{"formula": "Gd-substituted Pbca ZrO2 (antipolar orthorhombic), Gd/(all cations) = 6.25%, compensating O vacancy site fraction = 1.56%", "case": "clamped to the polar phase's (111) plane at -1% biaxial strain, in its own lowest orientation, one quasi-random Zr30Gd2O63 cell", "xc": "r2SCAN+rVV10", "Gd effective coordination number": 6.4, "average bond length of Gd [Å]": 2.285, "Zr effective coordination number": 6.7, "average bond length of Zr [Å]": 2.142, "O effective coordination number": 3.4, "average bond length of O [Å]": 2.145}